Computed values

r2SCAN+rVV10 gives the etch step (*Si)GeH2F → *SiF + GeH2(g) (GeH2 leaving) on hydrogen-terminated silicon (111) with one Si-H bond per top-layer atom (A_cell = 1.15 nm²) a bond length d_Si–F in the product for the bond formed in the reaction of 1.62 Å.
DFT-PBEsol predicts that S substituting for Mo at the coincidence interface of tetragonal MoSi2(110) with Ti(0001) (one solute atom per 0.71 nm², matched at 4:9 surface cells, rotated by 0.1°, Ti strained by 2.8% and 2.5%) (remark: the same calculation in r2SCAN missed its lab check; an idealized interface, with no sites tried inside the Ti; the conductor would break within itself first) has a ΔW_sep per solute atom (Rice-Wang), solute on the MoSi₂ fracture surface, negative for embrittlement of -1.07 eV.
r2SCAN-D4//ωB97X-D3(BJ) gives the gas-phase dissociative ionization e⁻ + PGMEA → CH3CHOC(O)CH3⁺ + CH2OMe + 2 e⁻ (parent molecule: 1-methoxy-2-propyl acetate) an E_th (thermochemical, 0 K) of 9.93 eV.
transition-state theory on optB88-vdW//r2SCAN+rVV10 gives the reaction O-[C3H9Si]* + Hf(OiPr)4 → O-Hf(OiPr)3* + [C3H9Si]OiPr (Hf(OiPr)4 = tetraisopropoxohafnium) at a full inhibitor layer of (dimethylamino)trimethylsilane (bound by SiMe3(NMe2) + H* → SiC3H9* + C2H7N; 2.8 per nm²) on amorphous SiO₂ with 4.1 OH/nm² (supercell area 1.45 nm², p_gas = 10 Pa) (remark: not checked against measurements; an unconfirmed saddle; one patch of a glass that a learned potential made; the separated products may be too high; the slab has a lower form; with estimated vibrations) a base-10 logarithm of the per-site net rate in s⁻¹ at 150 °C, assuming no competing reactions of -17.9, a base-10 logarithm of the per-site net rate in s⁻¹ at 250 °C, assuming no competing reactions of -15.7 and a base-10 logarithm of the per-site net rate in s⁻¹ at 350 °C, assuming no competing reactions of -14.2.
LAK on r2SCAN geometries gives a Zn atom (neighbours O at 1.95, 1.97 and 2.04 Å; nearest metal Zn at 2.82 Å; 1.81 Å from the defect) with the most spin in its sphere at an O vacancy (charge +1; the missing O was bonded to 2 In and 2 Zn; nearest metals Zn at 1.8 Å, Zn at 1.9 Å, In at 2.2 Å, In at 2.6 Å and Ga at 3.3 Å) in amorphous oxide with a metal composition of In:Ga:Zn = 2:1:2 (remark: a learned potential made the glass; it may ionize in a larger cell; this form is never the stable one in HSE06) a spin-up minus spin-down s-electron count in the atomic PAW sphere of 0.051 electrons, a n_p↑ − n_p↓ within the atomic PAW sphere of 0.049 electrons and a d-projected spin population within the atomic PAW sphere of 0.007 electrons.
LAK on r2SCAN geometries predicts that a Zn atom (neighbours O at 2.02, 2.02, 2.08, 2.10 and 2.12 Å; nearest metal Ga at 2.90 Å; 4.94 Å from the defect) at an O vacancy (charge +1; the missing O was bonded to 2 Ga and 1 Zn; nearest metals Ga at 1.6 Å, Ga at 1.8 Å, Zn at 2.5 Å, Ga at 3.0 Å and Zn at 3.3 Å) in amorphous ternary oxide containing gallium and zinc in a mole ratio of 1 to 1 (remark: not checked against measurements; a learned potential made the glass; the isotropic part lacks core polarization; this form is never the stable one in HSE06) has a Fermi contact term a_iso for ⁶⁷Zn of 9.0 MHz, a ⁶⁷Zn hyperfine principal value (smallest in magnitude) of 7.9 MHz, an intermediate-magnitude principal component of the zinc-67 hyperfine interaction of 8.6 MHz and a principal ⁶⁷Zn hyperfine coupling constant of largest magnitude of 10.5 MHz.
PBEsol ΔSCF on r2SCAN geometries gives the Fᵢ defect in m-HfO₂ (charge -1, atom: O with 3 Hf at 2.06 to 2.11 Å, 1 F at 2.25 Å and 2 O at 2.47 to 2.64 Å, 2.2 Å from the defect) (remark: such values missed their lab check) an O 1s core-level shift relative to the same site in the perfect crystal of -0.56 eV and an O 1s binding energy minus its site-averaged value in the defect-free lattice of -0.80 eV.
rev-vdW-DF2 predicts that the reaction MoO2(acac)2* → MoO2(acac)* + acac* on Mo(111) (acac: acetylacetonate) (remark: this method missed its lab check; no saddle, as the path falls straight to the products) has a forward barrier on the proposed reaction coordinate, measured from the adsorbed reactant of 0.10 eV and a maximum energy along the proposed reaction path, relative to the gas-phase reactant of -6.78 eV.
transition-state theory on rev-vdW-DF2//r2SCAN+rVV10 gives the reaction [C6H17N2Si]* + Ru(dmpd)2 → dmpd* + [C6H17N2Si]Ru(dmpd)* (Ru(dmpd)2 = bis(2,4-dimethylpentadienyl)ruthenium) at a full inhibitor layer of bis(dimethylamino)dimethylsilane (bound by SiMe2(NMe2)2 → SiC6H17N2* + ½ H2; 1.9 per nm²) on bare Ru(0001) (1.57 nm² cell, gas at 10 Pa) (remark: not checked against measurements; from a constrained structure, not a true saddle; the final products' energy is unknown; with estimated vibrations) a base-10 logarithm of the per-site net rate in s⁻¹ at 150 °C, assuming no competing reactions of -37.2, a base-10 logarithm of the per-site net rate in s⁻¹ at 250 °C, assuming no competing reactions of -30.6 and a base-10 logarithm of the per-site net rate in s⁻¹ at 350 °C, assuming no competing reactions of -26.1.
r2SCAN+rVV10 gives the etch step (*C)3Si(OH) + H2O(g) + H2O(g) → (*C)2Si(OH)2 + *CH + H2O(g) (H2O breaking the Si-C back bond, with a second H2O as the proton's relay) on OH-covered 4H-SiC(0001) (one OH on each outermost Si) (A_cell = 0.98 nm²) (remark: on the hexagonally stacked one of this polytype's two terraces) a zero-point contribution to the pre-reaction co-adsorption energy of the two molecules of 0.23 eV and a zero-point energy correction to the reaction energy from separated reactants to separated products of 0.12 eV.
PBE0-D3(BJ) on r2SCAN+rVV10 geometries predicts that one triplet O2 molecule in Si₃₆F₈O₆₈ model of FSG (SiOF) containing 7 atom % F (diffusion bottleneck in a single cell, Si7O7 ring, centred 2.06 Å from the closest atom of the pristine glass, closest O···O contact 2.57 Å) (remark: not checked against measurements; the glass is a bond-switching model; the search can miss sites where the gas takes an electron or reacts) has an energy barrier for permeation from the gas phase to the highest saddle point on the most favourable path through the glass of 0.59 eV and an energy barrier for diffusion along the easiest path through the glass (highest point minus lowest-energy site) of 0.82 eV.
BEEF-vdW on rescaled rev-vdW-DF2 geometries gives interstitial O in the Pd(100) subsurface (1.6 × 10¹⁴ O atoms/cm², most stable position down to a depth of 2.15 Å) (remark: the same calculation in rev-vdW-DF2 missed its lab check on pure metals) an absorption energy (μ_O = E(H₂O) − E(H₂), gas-phase references, exothermic negative) of 2.31 eV and a relative energy vs. surface O of 1.03 eV.
r2SCAN+rVV10 predicts that Sc-doped monoclinic ZrO₂ (P21/c) with Sc on 6.25% of cation sites and charge-compensating vacancies on 1.56% of O sites (Zr₃₀Sc₂O₆₃ SQS supercell, one configuration, matched to the polar phase's (001) plane at 0% biaxial strain, own lowest-energy orientation) has a β of 98.6 deg, a cell volume divided by the number of cation sites of 34.78 Å^3 and a mean in-plane stress (tensile positive) of -0.9 GPa.
DFT-HSE06 gives a Si vacancy near the interface of SiO2 on the polar faces of 4H-SiC (model 4) (interface 2: SiO₂ on C-face 4H-SiC(000-1), depth in SiC: 3.8 Å, nearest neighbors of site: 4 C) (remark: one site in one model; one charge is only metastable; this method missed its lab check) a defect level (-3/-4) above E_V of 4H-SiC of 3.26 eV, an ε(-3/-4) relative to the conduction band minimum of 4H-SiC, measured downward of -0.13 eV, a Fermi level above the amorphous SiO₂ VBM at which charge states -3 and -4 have equal formation energy of 5.78 eV and a trap level (-3/-4) below E_C of a-SiO₂ of 1.69 eV.
DFT-r2SCAN predicts that a water impurity in amorphous In₂O₃ (one extra H2O, in molecular form or as two OH groups) (charge 0, as two hydroxyls, with O bonded to In at 2.18 Å, In at 2.22 Å, In at 2.27 Å, and O bonded to In at 2.19 Å, In at 2.20 Å, In at 2.35 Å) (remark: a learned potential made the glass) has a highest harmonic LVM wavenumber of the defect in a rigid host of 3701 cm^-1 and a mean atoms-in-molecules (AIM) charge of that oxygen of -1.25 e.
PBE0-D3(BJ)//ωB97X-D3(BJ) gives the gas-phase reaction WF6 + Si(CH3)(OSiH3)3 → W(CH3)F5 + SiF(OSiH3)3 (second reactant: a molecular model of a methyl; surface modeled: a low-k organosilicate) (remark: not checked against measurements) a ΔH‡(298 K) relative to separated reactants on the singlet surface of 216.4 kJ mol⁻¹.
HSE06 (relaxed in HSE06) predicts that N on O's site in amorphous In-Ga oxide (In:Ga = 1:2) (at an O site originally bonded to Ga at 1.93 Å, Ga at 1.95 Å, Ga at 1.97 Å, In at 2.15 Å) (remark: a learned potential made the glass; not checked against measurements, and a related check on crystals missed; one site in one model; may include the glass's own relaxation; includes a lasting rearrangement of the glass) has a (+1/0) thermodynamic transition level below the conduction band edge of 0.84 eV and a (+1/0) thermodynamic transition level above the valence band edge of 2.17 eV.
ωB97M-V/C-PCM//B3LYP-D4 with no outer waters gives the ligand substitution reaction [Ga(H₂O)₆]³⁺ + N₂H₄ → [Ga(N₂H₅)(OH)(H₂O)₄]³⁺ + H₂O in water (ligand, in any protonation state: hydrazine) (remark: the same calculation in ωB97M-V/SMD missed its lab check) a common logarithm of the equilibrium binding constant at 25 °C of 10.7.
ωB97X-D3(BJ) gives the gas-phase silylation Si(CH3)3(N(CH3)2) + SiH4 → CH3N(CH3)Si(CH3)2SiH3 + CH4 a Si-Si distance (new bond in the first product) of 2.35 Å, a Si-Si Mayer bond order (new bond in the first product) of 0.92, a Hirshfeld (stockholder) charge on the silicon atom at the site of reaction in the first product of 0.32 e, a H-C distance (new bond, second product) of 1.10 Å and a Mayer bond order of the new H-C bond in the second product of 1.00.
HSE06 on r2SCAN+rVV10 geometries gives a 5-layer stack of WSe2 in AbA BcB CbC BcB CaC stacking (sites lettered from the bottom, anions in capitals) (remark: not checked against measurements) a VBM at Γ relative to the vacuum level above of -5.288 eV, a layer-projected weight of the valence band maximum (VBM) on layer 1 from the bottom of 4 %, a layer-projected weight of the valence band maximum (VBM) on layer 2 from the bottom of 22 %, a layer-projected weight of the valence band maximum (VBM) on layer 3 from the bottom of 37 %, a layer-projected weight of the valence band maximum (VBM) on layer 4 from the bottom of 29 % and a layer-projected weight of the valence band maximum (VBM) on layer 5 from the bottom of 8 %.
DFT-r2SCAN gives an In atom (bonded to 4 O; to 5 O without the defect; 2.61 Å from the defect) at interstitial H (charge +1; as a hydroxyl; nearest metals Zn at 2.5 Å, In at 2.5 Å, In at 2.6 Å, Ga at 2.7 Å and In at 3.1 Å) in amorphous oxide with a metal composition of In:Ga:Zn = 2:1:1 (remark: not checked against measurements; a learned potential made the glass; without the cell's charged background, about 0.2 eV higher per unit of positive charge; with the core hole its sign may differ) an initial-state indium 1s core-electron binding energy minus its mean value in the film without defects of 0.43 eV and an In 1s binding energy shift without final-state effects, relative to the same atom in the absence of the defect of 0.22 eV.
harmonic transition-state theory on rev-vdW-DF2 gives CCCC(a) → CCC(a) + C(a), Al₃Sc(111), Al/Sc termination (remark: this method missed its lab check on barriers) a log10 k_fwd (s⁻¹) at 200 °C of -1.2, a log10 k_fwd (s⁻¹) at 300 °C of 1.3 and a log10 k_fwd (s⁻¹) at 400 °C of 3.1.
ωB97M-V/SMD//B3LYP-D4 gives the aqueous reaction between the OH⁻ anion and SiH(SiH₃)₂-H (a cluster analogue of silicon) that breaks the Si–H bond (4 added explicit waters, c(etchant) = 1 mol/L, along the associative path) (remark: this method missed its lab check; in ωB97M-V/SMD it lies below a neighboring minimum, so is no barrier from that side) a Gibbs free energy change at 25 °C from the isolated reactants to the third transition state (transfer of hydrogen) of 54.7 kJ mol⁻¹.
DFT-r2SCAN gives Al₀.₇₅Sc₀.₂₅N (wurtzite), B content 8.33% of cation sites ((0001) film, ε_xx = ε_yy = -2%, single SQS cell (Al₃₂Sc₁₂B₄N₄₈), single ferroelectric domain) (remark: not checked against measurements) an elastic stiffness coefficient c11 (Voigt notation) of 323 GPa, an elastic stiffness coefficient c12 (Voigt notation) of 154 GPa, an elastic stiffness coefficient c13 (Voigt notation) of 126 GPa, an elastic stiffness coefficient c33 (Voigt notation) of 296 GPa and an elastic stiffness coefficient c44 (Voigt notation) of 88 GPa.